DFT results

Formula & Case & Method & Remark & log10 k (k in s⁻¹, reaction from the adsorbed state, 25 °C) & log10 k (k in s⁻¹, reaction from the adsorbed state, 250 °C) & log10 k (k in s⁻¹, reaction from the adsorbed state, 600 °C) \\
\hline
α-cristobalite SiO2(101) with a surface NH2 density of 4.9 nm⁻² & etch step (*O)3Si(NH2) + HF(g) + H2O(g) → (*O)2SiF(NH2) + *OH + H2O(g) (HF breaking the Si-O back bond, with H2O as the proton's relay), in-plane cell area of 1.63 nm² & transition-state theory on r2SCAN+rVV10 & this method missed its lab check on barriers; a lower path may exist; the products lie above the transition state; the surface is metastable, as it has a lower form & -11.3 & -1.5 & 3.8 \\